Calculated properties

Formula	Case	Method	Remark	Result
Si(111) with every top Si atom bearing a single F	etch step (*Si)3Si• + BCl3(g) → (*Si)3SiCl + BCl2(g) (the dangling bond taking Cl from BCl3), 1.15 nm² supercell	transition-state theory on HSE06-D3(BJ)//r2SCAN+rVV10	this method missed its lab check on barriers; semilocal DFT tends to lower or remove radicals' barriers; the products lie above the transition state	log10 of the rate of passing over the activation barrier in s⁻¹ per available site, gas reactant at 1 Torr, 25 °C -12.3; log10 of the rate of passing over the activation barrier in s⁻¹ per available site, gas reactant at 1 Torr, 250 °C -6.0; log10 of the rate of passing over the activation barrier in s⁻¹ per available site, gas reactant at 1 Torr, 600 °C -2.4; log10 of the unimolecular rate constant in s⁻¹ at 25 °C, adsorbed state to transition state -6.8; log10 of the unimolecular rate constant in s⁻¹ at 250 °C, adsorbed state to transition state 1.6; log10 of the unimolecular rate constant in s⁻¹ at 600 °C, adsorbed state to transition state 6.1
silanol-terminated SiO₂(101) in the α-cristobalite structure, α_OH = 4.9 OH/nm² (single silanols only)	reaction O-MoCl4* + GeH4 → O-MoHCl3* + GeH3Cl (ligand swap with a co-reactant; following O-H* + MoCl5 → O-MoCl4* + HCl; the grafted Mo is bonded to one O of the surface), 1.63 nm² supercell	transition-state theory on HSE06-D3(BJ)//r2SCAN+rVV10 with a CCSD(T) cluster correction	not checked against measurements	log10 of the gas-surface reaction rate in s⁻¹ per free site at a reactant gas pressure of 1 Torr and 100 °C -6.9; log10 of the gas-surface reaction rate in s⁻¹ per free site at a reactant gas pressure of 1 Torr and 200 °C -5.0; log10 of the gas-surface reaction rate in s⁻¹ per free site at a reactant gas pressure of 1 Torr and 300 °C -3.7; log10 of the gas-surface reaction rate in s⁻¹ per free site at a reactant gas pressure of 1 Torr and 400 °C -2.8; log10 of the rate coefficient in s⁻¹ for crossing the barrier out of the adsorbed state at 100 °C 1.3; log10 of the rate coefficient in s⁻¹ for crossing the barrier out of the adsorbed state at 200 °C 3.5
Si0.5Ge0.5(100)-(2×1), with one H on each dimer atom	etch step (*Ge)(*GeH)(*Si)SiH + H2O(g) → (*Ge)(*Si)SiH(OH) + *GeH2 (H2O breaking the Si-Ge dimer bond), at a site where one Si atom starts bonded to H at 1.49, Si at 2.36, Ge at 2.40, Ge at 2.45 Å, 1.22 nm² cell	transition-state theory on HSE06-D3(BJ)//r2SCAN+rVV10	r2SCAN+rVV10 missed its lab check on barriers; one random arrangement of the alloy	log10 of the rate of passing over the activation barrier in s⁻¹ per available site, gas reactant at 1 Torr, 25 °C -14.9; log10 of the rate of passing over the activation barrier in s⁻¹ per available site, gas reactant at 1 Torr, 250 °C -7.3; log10 of the rate of passing over the activation barrier in s⁻¹ per available site, gas reactant at 1 Torr, 600 °C -3.2; log10 of the unimolecular rate constant in s⁻¹ at 25 °C, adsorbed state to transition state -7.9
(10-10) face of GaN with no preadsorbed species	etch step CH3F(g) → CH3 (on 1 N) + F (on 1 Ga) (CH3F breaking its C-F bond), cell area 0.99 nm²	transition-state theory on HSE06-D3(BJ)//r2SCAN+rVV10	not checked against measurements	log₁₀[r(1 Torr, 25 °C)/s⁻¹] for reaction from the gas phase (r per free site) -12.5; log₁₀[r(1 Torr, 250 °C)/s⁻¹] for reaction from the gas phase (r per free site) -6.0; log₁₀[r(1 Torr, 600 °C)/s⁻¹] for reaction from the gas phase (r per free site) -2.3; common logarithm of the rate coefficient in s⁻¹ for crossing the barrier from the adsorbed state at 25 °C -11.3; common logarithm of the rate coefficient in s⁻¹ for crossing the barrier from the adsorbed state at 250 °C -1.1; common logarithm of the rate coefficient in s⁻¹ for crossing the barrier from the adsorbed state at 600 °C 4.4